First-principles data

formula, system, theory, remark, result
V_O near the a-HfO2/a-InGa3Zn2O8 interface, "0.1 Å into the amorphous HfO2 from interface 2, total charge +1, reaction: H in the O vacancy → the vacancy + H on a nearby anion", r2SCAN + transition-state theory with a kT/h prefactor, one path at one site in one model; not checked against measurements, log10 of the zero-point-corrected forward rate per second (at 125 °C) -4.8; log10 of the zero-point-corrected forward rate per second (at 400 °C) 2.7
trivalent silicon defect (neighbors: 2 Ge + 1 O) near the interface of Si-lattice-matched strained Si0.75Ge0.25(001) with a HfO2-on-SiO2 dielectric, "0.4 Å into the Si0.75Ge0.25 from interface 4, the lower (001) face of Si0.75Ge0.25 against SiO2, total charge 0, reaction: Si-H + H′2 → Si-H′ + HH′", RPBE + transition-state theory with a kT/h prefactor, one path at one site in one model; the reactants have a lower arrangement; the same calculation in HSE06 missed its lab check, log10 of the zero-point-corrected forward rate per second (at 125 °C) -6.8; log10 of the zero-point-corrected forward rate per second (at 400 °C) 1.5
regular Hf-O bond near the interface of HfO2/nitrided SiO2 on Si(001), "1.1 Å into the amorphous SiO2 from interface 2, the first interface of SiO2 with HfO2, total charge 0, reaction: Hf-O + H2 → Hf-H + H-O", HISS + transition-state theory with a kT/h prefactor, one path at one site in one model; the bonds that change differ from those named; an end point may not be fully relaxed; not checked against measurements, log10 of the zero-point-corrected forward rate per second (at 125 °C) -19.9; log10 of the zero-point-corrected forward rate per second (at 400 °C) -6.3; log10 of the zero-point-corrected reverse rate per second (at 125 °C) 2.7; log10 of the zero-point-corrected reverse rate per second (at 400 °C) 7.1
oxygen atom at a regular site near the amorphous HfO2/amorphous In2O3 interface, "3.2 Å into the amorphous HfO2 from interface 1, total charge +1, reaction: O-H → H on another O, sought towards the channel's middle", HSE06 + transition-state theory with a kT/h prefactor, one path at one site in one model; not checked against measurements, log10 of the zero-point-corrected forward rate per second (at 125 °C) 8.8; log10 of the zero-point-corrected forward rate per second (at 400 °C) 10.7; log10 of the zero-point-corrected reverse rate per second (at 125 °C) 3.5; log10 of the zero-point-corrected reverse rate per second (at 400 °C) 7.6
oxygen vacancy near the a-SiO2/a-InGaZnO4 interface (model 2), "5.4 Å into the amorphous SiO2 from interface 1, total charge 0, reaction: Si-Si + HCl → Si-Cl + H-Si", RPBE + transition-state theory with a kT/h prefactor, one path at one site in one model; may include a change elsewhere in the stack; not checked against measurements, log10 of the zero-point-corrected forward rate per second (at 125 °C) -7.3; log10 of the zero-point-corrected forward rate per second (at 400 °C) 1.2; log10 of the zero-point-corrected reverse rate per second (at 125 °C) -5.2; log10 of the zero-point-corrected reverse rate per second (at 400 °C) 2.4
V_O near the a-Al2O3/a-InGaZn4O7 interface, "6.4 Å into the amorphous InGaZn4O7 from interface 1, total charge 0, reaction: the O vacancy + H2 → 2 H on its cations", HISS + transition-state theory with a kT/h prefactor, one path at one site in one model; not checked against measurements, log10 of the zero-point-corrected forward rate per second (at 125 °C) 0.1; log10 of the zero-point-corrected forward rate per second (at 400 °C) 5.6; log10 of the zero-point-corrected reverse rate per second (at 125 °C) -3.7; log10 of the zero-point-corrected reverse rate per second (at 400 °C) 3.3
Si4O5N2 on (001)-oriented Si, "Si dangling bond (backed by three Si, a centre of the Pb family) near the interface, 0.9 Å into the Si from interface 1, total charge 0, reaction: Si• + HF → Si-F + H", r2SCAN + transition-state theory with a kT/h prefactor, "one path at one site in one model; a route with other bond changes is lower; the released atom ends up bonded, not free; not checked against measurements", log10 of the zero-point-corrected forward rate per second (at 125 °C) 6.5; log10 of the zero-point-corrected forward rate per second (at 400 °C) 9.4; log10 of the zero-point-corrected reverse rate per second (at 125 °C) -2.6; log10 of the zero-point-corrected reverse rate per second (at 400 °C) 4.0
regular Si-O bond near the interface of orthorhombic Hf0.5Zr0.5O2(100) on amorphous SiO2, "0.6 Å into the amorphous SiO2 from interface 1, total charge 0, reaction: among the atoms of Si-O + H2O, a step that breaks Hf-O, Hf-O and O-H and forms Hf-O and O-H", HSE06 + transition-state theory with a kT/h prefactor, one path at one site in one model; a more direct path may be much lower; not checked against measurements, log10 of the zero-point-corrected forward rate per second (at 125 °C) -9.5; log10 of the zero-point-corrected forward rate per second (at 400 °C) -0.1; log10 of the zero-point-corrected reverse rate per second (at 125 °C) 8.8; log10 of the zero-point-corrected reverse rate per second (at 400 °C) 10.7
SiO2 on Si(001), "Si dangling bond (backed by three Si, a model of the Pb1 centre) near the interface, 0.6 Å into the Si from interface 2, total charge 0, reaction: Si-H + H′2 → Si-H′ + HH′", r2SCAN+rVV10 + transition-state theory with a kT/h prefactor, one path at one site in one model; the same calculation in HSE06 missed its lab check, log10 of the zero-point-corrected forward rate per second (at 125 °C) -18.4; log10 of the zero-point-corrected forward rate per second (at 400 °C) -5.4; log10 of the zero-point-corrected reverse rate per second (at 125 °C) -20.9; log10 of the zero-point-corrected reverse rate per second (at 400 °C) -6.8
"near-interface trivalent silicon (two Si back bonds, one O back bond), Al2O3 on Si(001)", "0.6 Å into the Si from interface 1, the upper (001) face of Si against Al2O3, total charge +1, reaction: Si-H + H on an anion → bare Si + H2", HSE06 + transition-state theory with a kT/h prefactor, one path at one site in one model; this method missed its lab check, log10 of the zero-point-corrected forward rate per second (at 125 °C) -0.8; log10 of the zero-point-corrected forward rate per second (at 400 °C) 5.0
Ga dangling bond with two As and one O back-bond near the Al2O3/Ga-terminated GaAs(001) interface, "0.8 Å into the GaAs from interface 1, the upper cation-terminated (001) face of GaAs against Al2O3, total charge 0, reaction: Ga-H → H in one of that atom's back bonds", HISS + transition-state theory with a kT/h prefactor, one path at one site in one model; not checked against measurements, log10 of the zero-point-corrected forward rate per second (at 125 °C) -13.0; log10 of the zero-point-corrected forward rate per second (at 400 °C) -2.2; log10 of the zero-point-corrected reverse rate per second (at 125 °C) 8.7; log10 of the zero-point-corrected reverse rate per second (at 400 °C) 10.6
a regular Al-O bond near the interface of amorphous HfO2 on amorphous Al2O3, "0.3 Å into the amorphous Al2O3 from interface 2, total charge 0, reaction: among the atoms of Al-O + H2, a step that breaks H-H and forms Hf-H, Hf-H and O-H", RPBE + transition-state theory with a kT/h prefactor, one path at one site in one model; a more direct path may be much lower; not checked against measurements, log10 of the zero-point-corrected forward rate per second (at 125 °C) -6.1; log10 of the zero-point-corrected forward rate per second (at 400 °C) 1.9; log10 of the zero-point-corrected reverse rate per second (at 125 °C) 9.1; log10 of the zero-point-corrected reverse rate per second (at 400 °C) 10.9
SiO2/Si0.75Ge0.25(001) strained to Si, "Si dangling bond (backed by two Si and one Ge, a model of the Pb1 centre) near the interface, 1.0 Å into the Si0.75Ge0.25 from interface 1, total charge 0, reaction: Si-H + H2O → Si-OH + H2", r2SCAN + transition-state theory with a kT/h prefactor, one path at one site in one model; not checked against measurements, log10 of the zero-point-corrected forward rate per second (at 125 °C) -11.5; log10 of the zero-point-corrected forward rate per second (at 400 °C) -1.3
a Si dangling bond (backed by three C) near the interface of SiO2 on the polar faces of 4H-SiC, "0.8 Å into the 4H-SiC from interface 1, the Si face, (0001), of 4H-SiC against SiO2, total charge 0, reaction: Si• + H2 → Si-H + H", r2SCAN+rVV10 + transition-state theory with a kT/h prefactor, "one path at one site in one model; the released atom ends up bonded, not free; the same calculation in HSE06 missed its lab check", log10 of the zero-point-corrected forward rate per second (at 125 °C) 2.8; log10 of the zero-point-corrected forward rate per second (at 400 °C) 7.2; log10 of the zero-point-corrected reverse rate per second (at 125 °C) -10.9; log10 of the zero-point-corrected reverse rate per second (at 400 °C) -1.0
"near-interface trivalent silicon (two Si back bonds, one O back bond), HfO2 on Si(001)", "0.4 Å into the Si from interface 1, the upper (001) face of Si against HfO2, total charge 0, reaction: Si• + H2O → Si-OH + H", r2SCAN+rVV10 + transition-state theory with a kT/h prefactor, "one path at one site in one model; the released atom ends up bonded, not free; not checked against measurements", log10 of the zero-point-corrected forward rate per second (at 125 °C) -1.9; log10 of the zero-point-corrected forward rate per second (at 400 °C) 4.4; log10 of the zero-point-corrected reverse rate per second (at 125 °C) -7.1; log10 of the zero-point-corrected reverse rate per second (at 400 °C) 1.3
"O vacancy near the interface between amorphous Al2O3 and bixbyite In2O3(001), Al2O3 on top", "1.9 Å into the amorphous Al2O3 from interface 1, total charge +2, reaction: H in the O vacancy + H on a nearby anion → the vacancy + H2", HISS + transition-state theory with a kT/h prefactor, one path at one site in one model; not checked against measurements, log10 of the zero-point-corrected forward rate per second (at 125 °C) -9.1; log10 of the zero-point-corrected forward rate per second (at 400 °C) 0.1; log10 of the zero-point-corrected reverse rate per second (at 125 °C) 4.6; log10 of the zero-point-corrected reverse rate per second (at 400 °C) 8.2
"Si dangling bond backed by two Si and one Ge near the SiO2/Si0.5Ge0.5(001) interface, with the Si0.5Ge0.5 strained to Si", "0.8 Å into the Si0.5Ge0.5 from interface 2, total charge 0, reaction: Si• + HF → Si-F + H", LC-ωPBE + transition-state theory with a kT/h prefactor, "one path at one site in one model; the bonds that change differ from those named; the released atom ends up bonded, not free; not checked against measurements", log10 of the zero-point-corrected forward rate per second (at 125 °C) -2.1; log10 of the zero-point-corrected forward rate per second (at 400 °C) 4.3; log10 of the zero-point-corrected reverse rate per second (at 125 °C) -10.8; log10 of the zero-point-corrected reverse rate per second (at 400 °C) -0.9
a Si dangling bond (backed by three C) near the interface of Al2O3 on 4H-SiC(0001), "0.8 Å into the 4H-SiC from interface 1, the Si face, (0001), of 4H-SiC against Al2O3, total charge 0, reaction: Si• + HF → Si-F + H", LC-ωPBE + transition-state theory with a kT/h prefactor, one path at one site in one model; a route with other bond changes is lower; not checked against measurements, log10 of the zero-point-corrected forward rate per second (at 125 °C) 1.6; log10 of the zero-point-corrected forward rate per second (at 400 °C) 6.4; log10 of the zero-point-corrected reverse rate per second (at 125 °C) 1.7; log10 of the zero-point-corrected reverse rate per second (at 400 °C) 6.5
a Si dangling bond (backed by two N and one O) near the interface of Si2N2O on Si(001), "3.4 Å into the amorphous Si2N2O from interface 2, total charge 0, reaction: Si-H + NH3 → Si-NH2 + H2", r2SCAN + transition-state theory with a kT/h prefactor, one path at one site in one model; the bonds that change differ from those named; not checked against measurements, log10 of the zero-point-corrected forward rate per second (at 125 °C) -14.7; log10 of the zero-point-corrected forward rate per second (at 400 °C) -3.2; log10 of the zero-point-corrected reverse rate per second (at 125 °C) 1.1; log10 of the zero-point-corrected reverse rate per second (at 400 °C) 6.2
N3≡Ga• dangling bond near the SiO2/Al0.25Ga0.75N polar-face interfaces, "0.6 Å into the Al0.25Ga0.75N from interface 1, the metal face, (0001), of Al0.25Ga0.75N against SiO2, total charge 0, reaction: Ga• + H2O → Ga-OH + H", HSE06 + transition-state theory with a kT/h prefactor, "one path at one site in one model; the released atom ends up bonded, not free; an end point may not be fully relaxed; may include a change elsewhere in the stack; more than one step, with one saddle converged; the reactants have a lower arrangement; not checked against measurements", log10 of the zero-point-corrected forward rate per second (at 125 °C) -7.5; log10 of the zero-point-corrected forward rate per second (at 400 °C) 1.1
N(Si)2 dangling-bond defect near the Si(001)/Si3N4 interface, "1.6 Å into the amorphous Si3N4 from interface 1, total charge +1, reaction: N-H + H in a bond of the channel → bare N + H2", HSE06 + transition-state theory with a kT/h prefactor, one path at one site in one model; not checked against measurements, log10 of the zero-point-corrected forward rate per second (at 125 °C) -18.4; log10 of the zero-point-corrected forward rate per second (at 400 °C) -5.4
near-interface O vacancy in Al2O3/Al0.25Ga0.75N(0001), "1.1 Å into the amorphous Al2O3 from interface 2, the N face, (000-1), of Al0.25Ga0.75N against Al2O3, total charge +1, reaction: H in the O vacancy → the vacancy + H on a nearby anion", HISS + transition-state theory with a kT/h prefactor, one path at one site in one model; not checked against measurements, log10 of the zero-point-corrected forward rate per second (at 125 °C) -16.6; log10 of the zero-point-corrected forward rate per second (at 400 °C) -4.3
N3≡Ga• dangling bond near the SiO2/GaN polar-face interfaces, "0.7 Å into the GaN from interface 1, the Ga face, (0001), of GaN against SiO2, total charge +1, reaction: Ga-H + H on an anion → bare Ga + H2", r2SCAN + transition-state theory with a kT/h prefactor, one path at one site in one model; not checked against measurements, log10 of the zero-point-corrected forward rate per second (at 125 °C) 9.9; log10 of the zero-point-corrected forward rate per second (at 400 °C) 11.4
As DB (AsGaIn back-bonded) near Al2O3/In0.5Ga0.5As(001) with As termination, "1.4 Å into the In0.5Ga0.5As from interface 2, the lower As-terminated (001) face of In0.5Ga0.5As against Al2O3, total charge 0, reaction: As• + NH3 → As-NH2 + H", LC-ωPBE + transition-state theory with a kT/h prefactor, "one path at one site in one model; the bonds that change differ from those named; the released atom ends up bonded, not free; not checked against measurements", log10 of the zero-point-corrected forward rate per second (at 125 °C) 3.1; log10 of the zero-point-corrected forward rate per second (at 400 °C) 7.3